First-principles data

* C8H26Al2N4 in P-1: hybrid DFT (HSE06) calculated bandgap 4.99 eV